Calculations on hexagonal KCaAs (P-6m2) with r²SCAN yield a V/N of 36.5 Å³/atom.

Calculations on Nb2MnB2 (P4/mbm) with r²SCAN yield a ΔH_f of -0.64 eV per atom.

With HSE06, we obtain for orthorhombic Li2BeP4O12 (C222_1) a ΔH_f of -2.31 eV per atom.

Calculations on cubic PBr4Cl (P-43m) with r2SCAN+D4 yield a ΔH_f of -0.43 eV per atom.

Calculations on rhombohedral BaZnOTe (R3m) with HSE06 yield a V/N of 26.1 Å³/atom.

With PBE, we obtain for orthorhombic Sm3Ru (Pnma) a modulus of elasticity in shear of 20.3 GPa and a Young's modulus of 54 GPa.

Calculations on tetragonal Rb2NiPdF6 (P4/mmm) with r2SCAN+U yield a V/N of 14.8 Å³/atom.

With r²SCAN, we obtain for monoclinic Gd(TeO3)F (P2_1/m) a volumetric mass density of 5.31 g cm⁻³ and a cohesive energy E_c of 5.22 eV per atom.

Calculations on tetragonal BaRh2Sn2 (P4/nmm) (no spin) with r²SCAN yield a bulk modulus B of 89 GPa.

Calculations on tetragonal CsPdF4 (P4/mbm) with r²SCAN yield a calculated energy gap of 0.26 eV.

With r²SCAN, we obtain for RuReO4 (C2/m) a V/N of 10.6 Å³/atom.

With r²SCAN, we obtain for Zn2MnCr3O8 (C2) a largest atom-resolved magnetic moment of 3.26 μB, a μ_0M_s of 0.00 T and a min(E_non-FM) − E_FM of -38.4 meV per magnetic atom.

Calculations on tetragonal Tl2Hg6Te7 (P4_2nm) with r²SCAN yield a ΔH_f of -0.20 eV per atom.

With r²SCAN, we obtain for orthorhombic Sr3V2H2O5 (Immm) a volumetric mass density of 5.04 g cm⁻³, a decomposition energy (negative if stable) of -2 meV/atom and a cohesive energy E_c of 5.21 eV per atom.

Calculations on orthorhombic Li2Y3CuSn3 (Amm2) with r²SCAN yield a magnetization M of 0.00 μB per atom.

Calculations on RbCu2TaTe4 (P2) with HSE06 yield a V/N of 35.6 Å³/atom.